DFT results

At the optB86b-vdW level, a 2D slab of TiSnF$_{8}$ (-1% biaxial strain in its plane) shows an ionization energy of 10.85 eV.
At the rVV10 level, a 2D slab of ZrSe$_{2}$ shows an ionization energy of 5.74 eV.
At the RPBE level, a 2D slab of ordered GaSe$_{0.5}$S$_{0.5}$ (remark: doubtful) shows an ionization energy of 5.80 eV.
According to SCAN, a 2D slab of GeS$_{2}$ has an ionization energy of 5.95 eV.
At the DFT-PBEsol level, a 2D slab of CdNiCl$_{4}$ shows an ionization energy of 6.77 eV.
According to DFT-HSE06, a 2D slab of ordered Sn$_{0.25}$Ge$_{0.75}$S$_{0.5}$Se$_{0.5}$ (remark: doubtful) has an ionization energy of 5.05 eV.
According to HSE03, a 2D slab of TiS$_{2}$ has an ionization energy of 6.00 eV.
According to DFT (LDA), a sheet of Si3C5 (-1.6% biaxial strain in its plane) (remark: doubtful) has an ionization energy of 5.03 eV.